DFT results

| crystal | symmetry | case | theory | result |
|---|---|---|---|---|
| GeSiO4 | Pmmm | S substituting for O (next to 3 Ge), 1 in 32 | HISS | theoretical largest spacing between adjacent energy levels near the Fermi level 5.145 eV; theoretical E_gap (HOMO-LUMO) 5.145 eV |
| NbW2 intermetallic | P-3m1 | (0001)-oriented surface, 11.0 Å thin film | PBEsol | work function φ 3.5 eV |
| MnNi2S6 (manganese nickel sulfide) | C2/m | 2D sheet, layer number N = 1 | rVV10 | valence band maximum below the vacuum level 5.9 eV |
| CrCo5Ga4 | P4/mmm | (101) surface, 8.3 Å film | HSE06 | net magnetization 1.0 μB per atom |